Computed values

HSE run on MgY2Ni4Si3 (space group P-4m2) finished: DOS near E_F (about ±0.2 eV) = 0.384 states/eV per atom